r2SCAN+rVV10 run on LaSSb [P21/m, monoclinic], (111) slab finished: valence band maximum below the vacuum level = 3.5 eV
r2SCAN+rVV10 run on Te4V [P4/mcc, tetragonal], (100) slab finished: valence band maximum below the vacuum level = 4.5 eV
r2SCAN+rVV10 run on SrP2O6 [P21], (100) surface finished: valence band maximum below the vacuum level = 7.6 eV
r²SCAN run on Na2CdZnBr4 [I-42m], (102) surface finished: valence band maximum below the vacuum level = 5.8 eV
r²SCAN run on Co2O4Si [Fddd, orthorhombic], (111) slab finished: valence band maximum below the vacuum level = 4.8 eV
r²SCAN run on alpha-PbO2-type GeO2, (021) slab finished: valence band maximum below the vacuum level = 8.4 eV
r2SCAN+rVV10 run on Cs2Ba3Bi4 [P21/c], (010) surface finished: valence band maximum below the vacuum level = 2.5 eV
r²SCAN run on NaAgF2 [R-3m], (10-14) surface finished: valence band maximum below the vacuum level = 5.6 eV
r²SCAN run on Ce2MnSe4 [P21, monoclinic], (102) slab finished: valence band maximum below the vacuum level = 4.4 eV
r2SCAN+rVV10 run on AlBaCdCuSe4 [I-4, tetragonal], (100) slab finished: valence band maximum below the vacuum level = 5.2 eV
r2SCAN+D4 run on As2Te3 [P21/c], (010) surface finished: valence band maximum below the vacuum level = 4.9 eV
r2SCAN+rVV10 run on LiS4ScZn2 [Pmn21, orthorhombic], (110) slab finished: valence band maximum below the vacuum level = 6.7 eV
r2SCAN+rVV10 run on Cs2S [P63/mmc], (10-11) surface finished: valence band maximum below the vacuum level = 2.5 eV
r²SCAN run on Al2O5Si [P42/mnm, tetragonal], (001) slab finished: valence band maximum below the vacuum level = 7.8 eV
r2SCAN+rVV10 run on AsF5 [R32, rhombohedral], (01-15) slab finished: valence band maximum below the vacuum level = 10.6 eV
r²SCAN run on LiO2Sc [R-3m, rhombohedral], (0001) slab finished: valence band maximum below the vacuum level = 4.5 eV
r2SCAN+rVV10 run on CdSnAs2 [Pna21], (120) surface finished: valence band maximum below the vacuum level = 5.0 eV
r²SCAN run on pyrite-type MgTe2 [Pa-3], (100) surface finished: valence band maximum below the vacuum level = 5.3 eV
r²SCAN run on AlO4V [P2/c, monoclinic], (11-1) slab finished: valence band maximum below the vacuum level = 7.6 eV
r²SCAN run on anti-CdCl2-type Cs2O [R-3m, rhombohedral], (0001) slab finished: valence band maximum below the vacuum level = 1.6 eV
r2SCAN+rVV10 run on K3Mn2Sb3TeTi [Cm, monoclinic], (010) slab finished: valence band maximum below the vacuum level = 3.0 eV
r²SCAN run on Ag3InO8P2 [C2/m, monoclinic], (111) slab finished: valence band maximum below the vacuum level = 6.1 eV
r2SCAN+rVV10 run on O14S2Sb2Te [C2/m, monoclinic], (001) slab finished: valence band maximum below the vacuum level = 9.0 eV
r²SCAN run on α-Mg3Sb2, (0001) slab finished: valence band maximum below the vacuum level = 4.1 eV [lab value: Mg3Sb2 (P-3m1): ionisation energy = 3.8 eV (photoemission threshold)]
r²SCAN run on KNa2Sb [Fm-3m, cubic], (111) slab finished: valence band maximum below the vacuum level = 2.2 eV
r²SCAN run on Al6Ba3La10Mo4O35Sr2 [Immm, orthorhombic], (101) slab finished: valence band maximum below the vacuum level = 3.7 eV
r2SCAN+rVV10 run on BiSe2Tl [R-3m, rhombohedral], (0001) slab finished: valence band maximum below the vacuum level = 4.3 eV
r²SCAN run on La2MoO6 [P-3, trigonal], (10-12) slab finished: valence band maximum below the vacuum level = 6.3 eV
r²SCAN run on Fe6O12U [R-3, rhombohedral], (0001) slab finished: valence band maximum below the vacuum level = 6.5 eV
r²SCAN run on As2MnO6 [P-31m, trigonal], (10-12) slab finished: valence band maximum below the vacuum level = 5.7 eV